First-principles data

Q: What does PBEsol give for a (010) film of Ga2PSb (about 7 Å thick ({11-20} on the underlying hexagonal axes), with In for the outermost Ga)?
A: The mean distance to the closest neighbouring atom is 2.594 angstrom, the thickness t measured between outermost atomic centres is 5.918 angstrom and the distance from a substituted site to the nearest host atom in the film is 2.582 angstrom.

Q: What does r²SCAN give for a NbAu4Ag(110) slab (space group P4/mmm, #123) (slab thickness = 4.1 Å)?
A: The mean distance to the closest neighbouring atom is 2.824 angstrom, the geometric slab thickness excluding atomic radii is 2.177 angstrom and the shortest nearest-neighbor distance is 2.724 angstrom.

Task: estimate the HSE06 result for a CuCdAlS3(010) slab (space group Cm, #8) (slab thickness = 5.7 Å).
Answer: mean distance to the closest neighbouring atom 2.264 angstrom, geometric slab thickness excluding atomic radii 4.305 angstrom and shortest nearest-neighbor distance 2.156 angstrom

Q: What does PBEsol give for a PtNi8(100) slab (space group I4/mmm, #139) (slab thickness = 3.7 Å)?
A: The mean distance to the closest neighbouring atom is 2.344 angstrom, the geometric slab thickness excluding atomic radii is 2.314 angstrom and the shortest nearest-neighbor distance is 2.259 angstrom.

Task: estimate the r²SCAN result for the (100) surface of CaPdAuGa2 (space group P4/nmm) (4.2 Å film).
Answer: mean distance to the closest neighbouring atom 2.590 angstrom, geometric slab thickness excluding atomic radii 2.775 angstrom and shortest nearest-neighbor distance 2.475 angstrom

Task: estimate the r²SCAN result for a Sr4Ag(110) slab (space group Fdd2, #43) (slab thickness = 10.4 Å).
Answer: mean distance to the closest neighbouring atom 3.124 angstrom, geometric slab thickness excluding atomic radii 9.320 angstrom and shortest nearest-neighbor distance 3.056 angstrom

Q: What does r²SCAN give for a Ru2CoNiGe4(010) slab (space group Cm, #8) (slab thickness = 3.7 Å)?
A: The mean distance to the closest neighbouring atom is 2.342 angstrom, the geometric slab thickness excluding atomic radii is 3.153 angstrom and the shortest nearest-neighbor distance is 2.289 angstrom.

Q: What does r²SCAN give for a Ta4WMo5(110) slab (space group P4/mmm, #123) (slab thickness = 6.8 Å)?
A: The mean distance to the closest neighbouring atom is 2.721 angstrom, the geometric slab thickness excluding atomic radii is 4.536 angstrom and the shortest nearest-neighbor distance is 2.629 angstrom.

Task: estimate the PBEsol result for the (10-11) surface of AgIn12Bi6 (space group R-3) (16.2 Å film) (remark: doubtful: the cells may differ in a second way, such as a distortion that only some of them made, so their differences needn't come from the stated change).
Answer: mean distance to the closest neighbouring atom 3.045 angstrom and shortest nearest-neighbor distance 2.918 angstrom

Q: What does HSE06 give for a PbFe2HfO6(010) slab (space group Pmn2_1, #31) (slab thickness = 11.1 Å) (remark: not the ground state)?
A: The mean distance to the closest neighbouring atom is 2.022 angstrom, the geometric slab thickness excluding atomic radii is 10.04 angstrom and the shortest nearest-neighbor distance is 1.877 angstrom.

Task: estimate the r²SCAN result for a Ti2Ta2Ru3Cu(11-20) slab (space group R3m, #160) (slab thickness = 4.4 Å).
Answer: mean distance to the closest neighbouring atom 2.514 angstrom, geometric slab thickness excluding atomic radii 2.294 angstrom and shortest nearest-neighbor distance 2.480 angstrom

Task: estimate the r²SCAN result for the (100) surface of Y3Cu2 (space group Cmmm) (4.4 Å film).
Answer: mean distance to the closest neighbouring atom 2.676 angstrom, geometric slab thickness excluding atomic radii 2.611 angstrom and shortest nearest-neighbor distance 2.460 angstrom

Task: estimate the HSE06 result for the (010) surface of HfVO4 (space group P2/c) (10.2 Å film).
Answer: mean distance to the closest neighbouring atom 1.865 angstrom, geometric slab thickness excluding atomic radii 9.502 angstrom and shortest nearest-neighbor distance 1.763 angstrom

Task: estimate the r²SCAN result for a Nb4InB2P(11-20) slab (space group P-6m2, #187) (slab thickness = 8.2 Å).
Answer: mean distance to the closest neighbouring atom 2.331 angstrom, geometric slab thickness excluding atomic radii 7.003 angstrom and shortest nearest-neighbor distance 2.162 angstrom

Q: What does PBEsol give for a Sr3V2O8(100) slab (space group C2, #5) (slab thickness = 13.1 Å)?
A: The mean distance to the closest neighbouring atom is 1.881 angstrom, the geometric slab thickness excluding atomic radii is 13.14 angstrom and the shortest nearest-neighbor distance is 1.670 angstrom.

Task: estimate the HSE06 result for a Cd3Zn2S2Te3(11-20) slab (space group R3m, #160) (slab thickness = 6.4 Å).
Answer: mean distance to the closest neighbouring atom 2.535 angstrom, geometric slab thickness excluding atomic radii 5.133 angstrom and shortest nearest-neighbor distance 2.272 angstrom

Q: What does r²SCAN give for the (10-10) surface of MgAu4CuAl2 (space group R-3m) (6.4 Å film)?
A: The mean distance to the closest neighbouring atom is 2.585 angstrom, the geometric slab thickness excluding atomic radii is 5.591 angstrom and the shortest nearest-neighbor distance is 2.497 angstrom.

Task: estimate the r²SCAN result for a Co8Al(001) slab (space group I4/mmm, #139) (slab thickness = 7.0 Å).
Answer: mean distance to the closest neighbouring atom 2.436 angstrom, geometric slab thickness excluding atomic radii 5.379 angstrom and shortest nearest-neighbor distance 2.419 angstrom

Q: What does r²SCAN give for a CsGaP(100) slab (space group Immm, #71) (slab thickness = 5.8 Å)?
A: The mean distance to the closest neighbouring atom is 2.687 angstrom, the geometric slab thickness excluding atomic radii is 4.699 angstrom and the shortest nearest-neighbor distance is 2.169 angstrom.

Q: What does PBEsol give for a Zr4CrZn3(110) slab (space group P4/mmm, #123) (slab thickness = 6.9 Å)?
A: The mean distance to the closest neighbouring atom is 2.760 angstrom, the geometric slab thickness excluding atomic radii is 4.714 angstrom and the shortest nearest-neighbor distance is 2.630 angstrom.

Q: What does PBEsol give for the (110) surface of wolframite-type FeMoO4 (space group P2/c) (3.6 Å film)?
A: The mean distance to the closest neighbouring atom is 1.838 angstrom, the geometric slab thickness excluding atomic radii is 2.212 angstrom and the shortest nearest-neighbor distance is 1.799 angstrom.

Task: estimate the r²SCAN result for a PdAu2Sn4(010) slab (space group C2/m, #12) (slab thickness = 4.2 Å).
Answer: mean distance to the closest neighbouring atom 2.687 angstrom, geometric slab thickness excluding atomic radii 3.132 angstrom and shortest nearest-neighbor distance 2.666 angstrom

Task: estimate the r²SCAN result for a L12 Pt3Ag(311) slab (space group Pm-3m, #221) (slab thickness = 5.9 Å).
Answer: mean distance to the closest neighbouring atom 2.682 angstrom, geometric slab thickness excluding atomic radii 4.893 angstrom and shortest nearest-neighbor distance 2.603 angstrom

Q: What does r²SCAN give for the (100) surface of YAsO (space group Imm2) (5.9 Å film)?
A: The mean distance to the closest neighbouring atom is 2.298 angstrom, the geometric slab thickness excluding atomic radii is 4.346 angstrom and the shortest nearest-neighbor distance is 2.176 angstrom.

Task: estimate the r²SCAN result for the (10-10) surface of PtAu (space group P63/mmc) (9.7 Å film).
Answer: mean distance to the closest neighbouring atom 2.751 angstrom, geometric slab thickness excluding atomic radii 7.630 angstrom and shortest nearest-neighbor distance 2.698 angstrom

Q: What does HSE06 give for the (100) surface of CdTe (space group Pbca) (7.8 Å film)?
A: The mean distance to the closest neighbouring atom is 2.836 angstrom, the geometric slab thickness excluding atomic radii is 3.918 angstrom and the shortest nearest-neighbor distance is 2.836 angstrom.

Task: estimate the PBEsol result for a V4SiSe8(001) slab (space group F-43m, #216) (slab thickness = 14.9 Å).
Answer: mean distance to the closest neighbouring atom 2.363 angstrom, geometric slab thickness excluding atomic radii 12.77 angstrom and shortest nearest-neighbor distance 2.330 angstrom

Q: What does r²SCAN give for an IrIn3(110) slab (space group Pnma, #62) (slab thickness = 13.9 Å)?
A: The mean distance to the closest neighbouring atom is 2.730 angstrom, the geometric slab thickness excluding atomic radii is 12.60 angstrom and the shortest nearest-neighbor distance is 2.614 angstrom.

Q: What does HSE06 give for a SnGe4Se2Te3(11-20) slab (space group R3m, #160) (slab thickness = 4.1 Å)?
A: The mean distance to the closest neighbouring atom is 2.681 angstrom, the geometric slab thickness excluding atomic radii is 2.139 angstrom and the shortest nearest-neighbor distance is 2.522 angstrom.

Task: estimate the r²SCAN result for a Sc2RhGa3(10-10) slab (space group P6_3/mmc, #194) (slab thickness = 4.5 Å).
Answer: mean distance to the closest neighbouring atom 2.715 angstrom, geometric slab thickness excluding atomic radii 3.432 angstrom and shortest nearest-neighbor distance 2.570 angstrom

Q: What does r²SCAN give for a ScPdGa(10-10) slab (space group P-62m, #189) (slab thickness = 12.6 Å)?
A: The mean distance to the closest neighbouring atom is 2.656 angstrom, the geometric slab thickness excluding atomic radii is 10.91 angstrom and the shortest nearest-neighbor distance is 2.584 angstrom.

Task: estimate the PBEsol result for a (001)-oriented surface of baddeleyite (ZrO2) (slab thickness = 5.2 Å).
Answer: mean distance to the closest neighbouring atom 1.986 angstrom, geometric slab thickness excluding atomic radii 4.469 angstrom and shortest nearest-neighbor distance 1.972 angstrom